BGa2Ru2Y [P4/mmm, tetragonal] | r2SCAN | resistivity from phonons at 300 K (in the basal plane) 25.51 μΩ cm | resistivity from phonons at 300 K (along c) 26.36 μΩ cm | electron-phonon coupling constant λ 0.247 | electrons' mean free path at 300 K 9.681 nm
AuIn4Pd [P4/mmm, tetragonal] | PET-OMat-S (machine-learned potential) | bulk modulus 56 GPa